gaseous SbMe3 (name: trimethylantimony) was studied in ωB97X-D3(BJ), where its distance from the antimony centre to a ligand carbon atom equals 2.141 Å and its bond angle ∠(C–Sb–C) equals 95 °.